{"compound": "Sc₂NiZn", "space_group": "#123", "method": "DFT-HSE06", "atomic volume [Å³ per atom]": 17}
{"compound": "V₂TaSn", "space_group": "#63", "method": "MACE-MPA-0 (machine-learned potential)", "ΔHf [eV/atom]": -0.1}